{"compound": "aluminum nitride", "system": "complex formed by a silicon dopant on an aluminum site and an oxygen dopant on a nitrogen site, charge -1, spin 1/2, about Cs symmetry, nucleus: Al with 4 N at 1.87 to 1.91 Å, 5.13 Å from the atom with the most spin, mean of 2 alike", "method": "HSE06", "remark": "the isotropic part lacks core polarization", "a_iso(²⁷Al) [MHz]": 19.5, "²⁷Al dipolar hyperfine coupling b (A∥ = a_iso + 2b) [MHz]": 0.87}
{"compound": "corundum (alumina)", "system": "complex formed by a zirconium dopant on an aluminum site and a zirconium dopant on an aluminum site, charge -1, spin 1/2, about Ci symmetry, nucleus: Al with 6 O at 1.83 to 2.11 Å, 2.77 Å from the atom with the most spin, mean of 2 alike", "method": "HSE06", "remark": "the isotropic part lacks core polarization", "a_iso(²⁷Al) [MHz]": 5.25, "²⁷Al dipolar hyperfine coupling b (A∥ = a_iso + 2b) [MHz]": 0.71}